First-principles data

Calculations on SnSe(100) [Pnma] grown on Al2O3(0001) [R-3c] with r²SCAN+rVV10 yield a work of separation of 0.745 J/m², a shortest distance across of 2.44 Å and an interface dipole of 0.727 eV.
Calculations on the CaF2(110) [Fm-3m]/BaTiO3(11-20) [R3m] interface with r²SCAN+rVV10 with HSE06 band edges yield a valence offset (film less substrate) of -2.76 eV and a conduction offset (film less substrate) of 3.07 eV.
With r²SCAN+rVV10 with HSE06 band edges, we obtain for the BaSnO3(110) [Pm-3m]/KNbO3(010) [Amm2] interface, coincidence cell 2 a valence offset (film less substrate) of -0.0226 eV and a conduction offset (film less substrate) of -0.729 eV.
With r²SCAN+rVV10, we obtain for Mg(10-10) [P63/mmc] grown on ScTe(10-10) [P63/mmc] a work of separation of 0.529 J/m², a shortest distance across of 2.87 Å and a contact potential of 0.155 eV.